Formula, Space group, Case, Functional, Result
trigonal SrMgCu2As2, P-3m1, -, DFT (r2SCAN), volume per atom 19 Å^3/atom
tetragonal K2CdGeO4, I-4, -, BEEF-vdW, formation energy -1.7 eV per atom
tetragonal ordered MgS0.5Se0.5, I-42d, -2% biaxial strain in the (001) plane, PET-OMAD-S+D3(BJ) (machine-learned potential), average lattice thermal conductivity at 300 K 6.849 W m⁻¹ K⁻¹; lattice thermal conductivity perpendicular to the c axis at 300 K 6.942 W m⁻¹ K⁻¹; phonon thermal conductivity along the c-axis at 300 K 6.664 W m⁻¹ K⁻¹; average lattice thermal conductivity of the isotopically pure crystal at 300 K 7.052 W m⁻¹ K⁻¹
tetragonal B4P2AsSb, P-4m2, -, TM, formation energy 0.0 eV per atom